Computed values

Fe2HfO4 (Fd-3m, #227) by DFT-PBE => net spin moment 1.14 μB per atom